DFT results

HSE06 predicts that SrTaO2 (space group C2/m) (on the lattice of CaTaO2) (remark: doubtful) has a mean Fermi speed of 7.716 10⁵ m/s.
HSE06 predicts that CaNiCl6 (space group R-3) has a bulk modulus B0 of 25 GPa.
PET-OMat-S (machine-learned potential) gives Hf2IrGa3 (space group R-3m) a heat of formation of -0.54 eV/atom.
PBEsol gives rhombohedral Ga5N3PAs (space group R3m) a cell volume per atom of 15.0 A^3/atom.